Within DFT-PBEsol, SrSnF₆ (space group P312) is found to have an εs of 6. Within DFT (LDA), MgBeSi₂As₄ (space group I4̄) (remark: doubtful) is found to have an εs of 13. Within DFT-PBEsol, ordered Cd₀.₅Zn₀.₅S (space group P3m1) (ε_biax = +2% in the (0001) plane, all other strains zero) (remark: doubtful) is found to have an εs of 10. rhombohedral double perovskite Ba₂BiSbO₆ was studied in r²SCAN+D3(BJ)-ATM, where its εs equals 29. Within DFT-PBEsol, Sr₂MgSbAs (space group Cmc2₁) (remark: doubtful) is found to have an εs of 16. Within DFT-r2SCAN, Nb2MoO8 (space group P1) is found to have an εs of 23. HfGeO₄ (hafnium germanate) (space group Pmn2₁) was studied in DFT-PBEsol, where its εs equals 20. Within DFT-r2SCAN, Rb₃ClIBr (space group Imm2) is found to have an εs of 6. KRbAg₂O₄ (space group Amm2) was studied in r²SCAN+D4, where its εs equals 7. AgIO₃ (silver iodate) (space group R3m) was studied in DFT-PBEsol, where its εs equals 13. Lu₂Sc₃In₂N₇ (space group R3m) was studied in DFT-r2SCAN, where its εs equals 44. KGeP (space group P6₃mc) was studied in DFT-PBEsol (remark: doubtful), where its εs equals 12. Cs₂Y₂S₃Te (space group P3m1) (biaxial ε∥ = -3%, (0001) plane) was studied in DFT-r2SCAN, where its εs equals 12. Within DFT-PBEsol, chalcopyrite silver aluminium sulfide (space group I4̄2d) (ε_[001] = +1%, uniaxial) is found to have an εs of 8. BaSrAl₂Ga₂O₈ (space group P3̄) was studied in r²SCAN+D4, where its εs equals 14. Within DFT-r2SCAN, TiGeO₄ (space group Cmmm) (remark: doubtful: two programs disagree under PBEsol) is found to have an εs of 55. MgCdSn2O6 (space group R3) was studied in DFT-PBEsol, where its εs equals 13. Within DFT-PBEsol, LiBSe₂ (space group I4̄2d) (under 3 GPa) is found to have an εs of 8. Within DFT-PBEsol, Sr3PBr3 (space group Pm-3m) is found to have an εs of 11. NbPO₅ (niobium oxide phosphate) (space group P4/nmm) was studied in DFT-PBEsol, where its εs equals 12. Within DFT-PBEsol, InAl4SbAs4 (space group Imm2) (+1% biaxial strain in the (001) plane) (remark: doubtful) is found to have an εs of 13. BaAlGaO4 (space group Cc) was studied in DFT-r2SCAN, where its εs equals 10. Within DFT-PBEsol, Ba₂HfPtO₆ (space group Fm3̄m) is found to have an εs of 19. KAgSiF₆ (space group P312) (lattice fixed to that of RbAgSiF₆) was studied in DFT-PBEsol, where its εs equals 8. K₂SnSe₃ (space group P1̄) was studied in DFT-PBEsol, where its εs equals 9. Within DFT-PBEsol, LaSc3O6 (space group R-3) is found to have an εs of 20. When SiO2 (amorphous, silica glass) is measured, the static permittivity is 3.8 (298 K). Within r²SCAN+D3(BJ)-ATM, moganite (silicon dioxide) is found to have an εs of 4. ordered LiCl₀.₅Br₀.₅ (space group P4̄m2) was studied in r²SCAN+D3(BJ), where its εs equals 4. NaGaSe₂ (space group I4/mcm) was studied in DFT-r2SCAN, where its εs equals 14. NaBC (space group P6₃/mmc) (biaxial ε∥ = +3%, (0001) plane) was studied in DFT-PBEsol (remark: doubtful), where its εs equals 13. SrMgC₂O₆ (space group R3̄) was studied in r²SCAN+D3(BJ), where its εs equals 9. When unstrained AlP (zincblende, F-43m) is measured, the static permittivity is 9.8. Within DFT-r2SCAN, AlP (aluminium phosphide) (space group P4₂/mnm) (biaxial ε∥ = +3%, (100) plane) is found to have an εs of 10.